| compound | space group | functional | calculated E$_g$ [eV] |
|---|---|---|---|
| MgPbSSe | P4/mmm | PBEsol | 0.00 |